DFT results

Formula & Symmetry & Case & Theory & Remark & Result \\
\hline
Si$_{2}$CGe & #160 & neutral antisite carbon on the germanium sublattice, under +0.5% of biaxial strain in the (0001) plane (on the ordered crystal's own axes), 28-atom cell & GFN1-xTB (tight binding) & - & electronic DOS in a window of about ±0.4 eV centered on the Fermi energy 0.101 states/eV per atom \\
PbGaIn$_{2}$Sr$_{2}$ & #156 & - & PBE & doubtful & electronic DOS in a window of about ±0.4 eV centered on the Fermi energy 0.452 states/eV per atom \\
rock-salt CrC & - & - & PBEsol & - & electronic DOS in a window of about ±0.4 eV centered on the Fermi energy 0.882 states/eV per atom; spin polarization near the Fermi level 42.14 %; maximum spin magnetic moment on a single atom 1.372 Bohr magnetons \\
Ga$_{4}$PtRhLi$_{2}$ & #166 & under +2% of biaxial strain in the (0001) plane ({111} on the underlying cubic axes) & PBE & - & electronic DOS in a window of about ±0.4 eV centered on the Fermi energy 0.332 states/eV per atom \\
WTaCN & #25 & under -2% of biaxial strain in the (001) plane (on the ordered crystal's own axes) & r2SCAN & - & electronic DOS in a window of about ±0.4 eV centered on the Fermi energy 0.088 states/eV per atom \\
CsCl-type AlCo & - & - & PBE & doubtful & electronic DOS in a window of about ±0.4 eV centered on the Fermi energy 0.427 states/eV per atom \\
alpha-SnO & #129 & - & r²SCAN+rVV10 & - & electronic DOS in a window of about ±0.4 eV centered on the Fermi energy 0.037 states/eV per atom \\
hcp Mg & P63/mmc & Ag substituting for Mg, 2.78% Ag & PBEsol & - & electronic DOS in a window of about ±0.4 eV centered on the Fermi energy 0.388 states/eV per atom \\
pyrite-type SiP$_{2}$ & #205 & antimony-on-silicon substitution, 1 in 8 & PBEsol & - & electronic DOS in a window of about ±0.4 eV centered on the Fermi energy 0.144 states/eV per atom \\
Na3Sn & I4/mmm & Bi substituting for Sn, 1 in 8 & PBEsol & - & electronic DOS in a window of about ±0.4 eV centered on the Fermi energy 0.398 states/eV per atom \\
Ti$_{2}$SiGe & #187 & neutral vacancy on the titanium sublattice, 36-atom cell & r2SCAN & - & electronic DOS in a window of about ±0.4 eV centered on the Fermi energy 0.481 states/eV per atom \\
Ag$_{3}$As & #194 & - & LDA & - & electronic DOS in a window of about ±0.4 eV centered on the Fermi energy 0.315 states/eV per atom \\
TiZrHf$_{5}$N$_{7}$ & #160 & bismuth-on-hafnium substitution (site 5 of 5), 6.67% Bi & PBEsol & - & electronic DOS in a window of about ±0.4 eV centered on the Fermi energy 0.328 states/eV per atom \\
SnSTe & #156 & neutral antisite tellurium on the sulfur sublattice (site 1 of 2), 24-atom cell & PBE+D3(BJ) & - & electronic DOS in a window of about ±0.4 eV centered on the Fermi energy 0.378 states/eV per atom \\
Hf$_{5}$C$_{2}$N$_{3}$ & #12 & - & PBE & - & electronic DOS in a window of about ±0.4 eV centered on the Fermi energy 0.225 states/eV per atom \\
MoTaS2Se2 & P3m1 & neutral Se vacancy (next to 3 Ta), 24-atom cell & PBE+D3(BJ) & - & electronic DOS in a window of about ±0.4 eV centered on the Fermi energy 0.229 states/eV per atom \\